Task: estimate the PBE0-D3(BJ)//ωB97X-D3(BJ) result for the gas-phase DI process e⁻ + RhH(CO)2 → 2e⁻ + RhH(CO)⁺ + CO (remark: not checked against measurements).
Answer: thermochemical threshold Eth(0 K) 9.87 eV

Task: estimate the r2SCAN-D4//ωB97X-D3(BJ) result for the gas-phase dissociative ionization e⁻ + Zr(iPr)Cl3 → ZrCl3 + iPr⁺ + 2 e⁻ (remark: not checked against measurements).
Answer: thermochemical threshold Eth(0 K) 9.91 eV

Q: What does PBE0-D3(BJ)//ωB97X-D3(BJ) give for the gas-phase DEA pathway from MoO2(OH) to the fragment anion OH⁻ and its neutral counterpart MoO2 (remark: not checked against measurements)?
A: The thermochemical threshold Eth(0 K) is 3.19 eV.

Q: What does CCSD(T)//ωB97X-D3(BJ) give for the gas-phase DEA pathway from Re(OH)2 to the fragment anion OH⁻ and its neutral counterpart Re(OH) (remark: not checked against measurements; a ground state's spin is unsure)?
A: The thermochemical threshold Eth(0 K) is 2.72 eV.

Q: What does B2GP-PLYP-D3(BJ)//ωB97X-D3(BJ) give for the gas-phase dissociative ionization e⁻ + In(Me-amd) → In + Me-amd⁺ (rearranged) + 2 e⁻ (Me-amd: N,N'-dimethylacetamidinato) (remark: not checked against measurements)?
A: The thermochemical threshold Eth(0 K) is 11.51 eV.

Q: What does r2SCAN-D4//ωB97X-D3(BJ) give for the gas-phase dissociative ionization e⁻ + NiCl2(C2H4) → NiCl2 + C2H4⁺ + 2 e⁻ (remark: not checked against measurements)?
A: The thermochemical threshold Eth(0 K) is 10.82 eV.

Task: estimate the PBE0-D3(BJ)//ωB97X-D3(BJ) result for e + IF → I+ + F- + e (ion-pair production, gas phase) (remark: not checked against measurements).
Answer: thermochemical threshold Eth(0 K) 9.76 eV

Task: estimate the PBE0-D3(BJ)//ωB97X-D3(BJ) result for the gas-phase dissociative electron attachment e⁻ + ZnCl2(NMe3) → ZnCl2⁻ + NMe3 (remark: not checked against measurements).
Answer: thermochemical threshold Eth(0 K) -0.09 eV

Q: What does PBE0-D3(BJ)//ωB97X-D3(BJ) give for the gas-phase dissociative electron attachment e⁻ + Ir(hfac)(CO) → Ir(CO)⁻ + hfac (hfac: hexafluoroacetylacetonato) (remark: not checked against measurements)?
A: The thermochemical threshold Eth(0 K) is 2.56 eV.

Q: What does r2SCAN-D4//ωB97X-D3(BJ) give for the gas-phase ion-pair formation e⁻ + AuMe3 → AuMe2⁻ + CH3⁺ + e⁻ (remark: not checked against measurements)?
A: The thermochemical threshold Eth(0 K) is 9.28 eV.

Q: What does B2GP-PLYP-D3(BJ)//ωB97X-D3(BJ) give for the gas-phase dissociative ionization e⁻ + GaBr3(NHMe2) → GaBr3⁺ + HNMe2 + 2 e⁻ (remark: not checked against measurements)?
A: The thermochemical threshold Eth(0 K) is 11.96 eV.

Task: estimate the PBE0-D3(BJ)//ωB97X-D3(BJ) result for the gas-phase dissociative ionization e⁻ + GeH2(thf) → GeH(thf)⁺ + H + 2 e⁻ (thf: tetrahydrofuran) (remark: not checked against measurements).
Answer: thermochemical threshold Eth(0 K) 8.75 eV

Task: estimate the B2GP-PLYP-D3(BJ)//ωB97X-D3(BJ) result for the gas-phase dissociative electron attachment e⁻ + AsH2Et → AsH2 + C2H5⁻ (remark: not checked against measurements).
Answer: thermochemical threshold Eth(0 K) 2.85 eV

Q: What does CCSD(T)//ωB97X-D3(BJ) give for the gas-phase dissociative ionization e⁻ + RuH2(CO)3 → RuH(CO)3⁺ + H + 2 e⁻ (remark: not checked against measurements)?
A: The thermochemical threshold Eth(0 K) is 10.18 eV.

Q: What does CCSD(T)//ωB97X-D3(BJ) give for the gas-phase dissociative electron attachment e⁻ + AlMeEt → AlEt + CH3⁻ (remark: not checked against measurements)?
A: The thermochemical threshold Eth(0 K) is 1.81 eV.

Task: estimate the B2GP-PLYP-D3(BJ)//ωB97X-D3(BJ) result for the gas-phase dissociative ionization e⁻ + GaMe2(CH2tBu) → GaMe2⁺ + CH2tBu + 2 e⁻ (remark: not checked against measurements).
Answer: thermochemical threshold Eth(0 K) 8.98 eV

Q: What does B2GP-PLYP-D3(BJ)//ωB97X-D3(BJ) give for the gas-phase dissociative electron attachment e⁻ + AlMeBr → AlBr⁻ + CH3 (remark: not checked against measurements)?
A: The thermochemical threshold Eth(0 K) is 1.22 eV.

Task: estimate the B2GP-PLYP-D3(BJ)//ωB97X-D3(BJ) result for the gas-phase dissociative ionization e⁻ + GeH2(thf) → GeH2 + THF⁺ + 2 e⁻ (thf: tetrahydrofuran) (remark: not checked against measurements).
Answer: thermochemical threshold Eth(0 K) 10.14 eV

Q: What does PBE0-D3(BJ)//ωB97X-D3(BJ) give for the gas-phase dissociative ionization e⁻ + Cu(OAc)2 → Cu(OAc) + OAc⁺ (rearranged) + 2 e⁻ (remark: not checked against measurements)?
A: The thermochemical threshold Eth(0 K) is 11.48 eV.

Task: estimate the B2GP-PLYP-D3(BJ)//ωB97X-D3(BJ) result for the gas-phase ion-pair formation e⁻ + Mo(allyl) → Mo⁺ + allyl⁻ + e⁻ (remark: not checked against measurements).
Answer: thermochemical threshold Eth(0 K) 8.52 eV

Task: estimate the B2GP-PLYP-D3(BJ)//ωB97X-D3(BJ) result for the gas-phase dissociative ionization e⁻ + GeMe(NH2)2 → GeMe(NH2) + NH2⁺ + 2 e⁻ (remark: not checked against measurements).
Answer: thermochemical threshold Eth(0 K) 12.96 eV

Task: estimate the B2GP-PLYP-D3(BJ)//ωB97X-D3(BJ) result for the gas-phase ion-pair formation e⁻ + HfEt → Hf⁺ + C2H5⁻ + e⁻ (remark: not checked against measurements; an atom's spin-orbit lowering may be too small).
Answer: thermochemical threshold Eth(0 K) 9.56 eV

Q: What does B2GP-PLYP-D3(BJ)//ωB97X-D3(BJ) give for the gas-phase dissociative electron attachment e⁻ + GaMe(vinyl) → Ga(vinyl) + CH3⁻ (remark: not checked against measurements)?
A: The thermochemical threshold Eth(0 K) is 1.40 eV.

Q: What does B2GP-PLYP-D3(BJ)//ωB97X-D3(BJ) give for the gas-phase dissociative ionization e⁻ + TiF3(NMe2) → TiF2(NMe2) + F⁺ + 2 e⁻ (remark: not checked against measurements)?
A: The thermochemical threshold Eth(0 K) is 23.27 eV.

Task: estimate the PBE0-D3(BJ)//ωB97X-D3(BJ) result for the gas-phase dissociative electron attachment e⁻ + Ru(CO) → Ru⁻ + CO (remark: not checked against measurements; an atom's spin-orbit lowering may be too small).
Answer: thermochemical threshold Eth(0 K) 1.34 eV

Task: estimate the B2GP-PLYP-D3(BJ)//ωB97X-D3(BJ) result for the gas-phase reaction e + VBr → V⁺ + Br + 2e (remark: not checked against measurements; includes a large, rough spin-orbit shift).
Answer: thermochemical threshold Eth(0 K) 10.27 eV

Q: What does B2GP-PLYP-D3(BJ)//ωB97X-D3(BJ) give for the F-loss channel forming CHFCN⁻ in DEA to gaseous CHF2CN (parent molecule: difluoroacetonitrile) (remark: not checked against measurements)?
A: The thermochemical threshold Eth(0 K) is 2.95 eV.

Q: What does PBE0-D3(BJ)//ωB97X-D3(BJ) give for the GeH2I⁺ + I + 2e⁻ channel in electron ionization of gaseous GeH2I2 (remark: not checked against measurements)?
A: The thermochemical threshold Eth(0 K) is 10.44 eV.

Task: estimate the CCSD(T)//ωB97X-D3(BJ) result for the gas-phase dissociative ionization e⁻ + YCp → Y⁺ + Cp + 2 e⁻ (remark: not checked against measurements; a ground state's spin is unsure).
Answer: thermochemical threshold Eth(0 K) 10.37 eV

Q: What does r2SCAN-D4//ωB97X-D3(BJ) give for the gas-phase ion-pair formation e⁻ + n-C6H14 → nPr⁺ (rearranged) + nPr⁻ + e⁻ (parent molecule: hexane) (remark: not checked against measurements)?
A: The thermochemical threshold Eth(0 K) is 10.78 eV.

Task: estimate the PBE0-D3(BJ)//ωB97X-D3(BJ) result for the gas-phase dissociative ionization e⁻ + Te(tBu)F → Te(tBu)⁺ + F + 2 e⁻ (remark: not checked against measurements).
Answer: thermochemical threshold Eth(0 K) 11.41 eV

Task: estimate the PBE0-D3(BJ)//ωB97X-D3(BJ) result for electron-impact ion-pair formation from gas-phase Zr(NCO)4 yielding Zr(NCO)3⁺ and NCO⁻ (remark: not checked against measurements).
Answer: thermochemical threshold Eth(0 K) 8.91 eV